Simulation summary

## AuCuV2Se4 [P-6m2], at 15 GPa
DFT (PBE) results
unit-cell edge length a: 3.116 angstrom
length of lattice vector c: 15.73 angstrom
crystallographic density Dx: 8.515 g/cm³
average distance from each atom to its closest neighbor: 2.343 angstrom